First-principles data

- orthorhombic Pr3AsSe2 (Immm): PBEsol PBEsol energy gap between non-f states at the valency found in the Hubbard-I limit 0.0 eV